crystal; space group; theory; remark; mixing enthalpy with respect to Pmn21 TaVO5 and Pmn21 TaNbO5 [meV/atom]
Ta2NbVO10; Pm; DFT-HSE06; doubtful: it includes the strain energy of another functional's geometry; 3.013